crystal & space group & functional & average QTAIM atomic volume of Na [Å3] & average QTAIM atomic volume of Mn [Å3] & average QTAIM atomic volume of Cr [Å3] & average QTAIM atomic volume of Se [Å3] \\
\hline
Na$_2$MnCr$_2$Se$_6$ & C2/m, #12 & r²SCAN & 9.8 & 10.4 & 10.6 & 32.0 \\